First-principles data

Calculations on the (103) surface of LuCu2Si2 (I4/mmm) with DFT-r2SCAN yield an adsorption energy of intact NH₃ (r²SCAN) of -1.13 eV.

Calculations on ScZrN₂ (R3̄m) with DFT-HSE06 yield a net spin moment of 0.00 μB per atom.

Calculations on HgS₂O₇ (C2/c) with HSE06+D3 yield a computed E_g^dir of 4.04 eV, a theoretical density of 4.28 g/cm^3 and a decomposition energy ΔE_d (compound minus competing phases) of 73 meV atom⁻¹.

Calculations on AcOF (F4̄3m) with DFT-r2SCAN yield a computed energy band gap of 4.76 eV.

Calculations on BiHgO2Cl (P21/m) with DFT-HSE06 yield a computed E_g^dir of 3.26 eV.

With DFT-r2SCAN, we obtain for CsPt2Au (C2/m) an E_form of -0.22 eV/atom.

Calculations on CaMgSi (102) (Pnma) with DFT-r2SCAN yield a surface energy σ of 0.98 J m-2.

Calculations on antiperovskite Ba₃PbN with r2SCAN+rVV10 (remark: the magnetic order is undecided) yield a maximum local magnetic moment of 0.30 μB, a saturation magnetization of 0.06 T, a magnitude of the spin polarization at the Fermi level of 81 % and a ferromagnetic stabilization energy relative to the lowest competing magnetic order of 3 meV per magnetic atom.

Calculations on a 10 µm thick 4H-BN layer with a doping concentration of 5 × 10¹⁶ cm⁻³ with DFT-PBEsol yield an excess energy over the binary phases of 6.9 meV atom⁻¹.

With DFT-r2SCAN, we obtain for Ca₄PdO₆ (R3̄c) a cell volume per atom of 12.6 Å³ per atom.

With our DFT code (PBEsol), we obtain for SiO2: α-quartz with 1 C and 2 H added, in charge state +2, structure bafe29 an energy relative to the initial configuration of -3.71 eV.

Calculations on CrOF (Pmmn) with r2SCAN+U+rVV10 yield an E_exf per unit area of 26.6 meV/Å² and an exfoliation energy excluding the vdW contribution of 8.8 meV/Å².

With VASP (PBEsol, Makov-Payne), we obtain for threefold vacancy beside Y in HfO2 at Δμ(O) = −2 eV a trap depth of the first electron of 1.30 eV, an ionic relaxation energy for the first excess electron of 1.02 eV and an E_b of 0.765 eV.

With RPBE, we obtain for Ho₂PtZn (110) (Fm3̄m) a non-dissociative N₂ adsorption energy with the RPBE functional of -0.24 eV.

With the study of a defect (r2SCAN, against HSE06's band edges), we obtain for a magnesium substitutional on aluminum (Mg_Al) in β-AlH₃ a ΔH_f of the defect at E_F = E_VBM + E_g/2 in its most favorable growth limit of 1.07 eV.

With DFT-r2SCAN, we obtain for Gd₂CH₂ (P3̄m1) a computed energy band gap of 0.00 eV.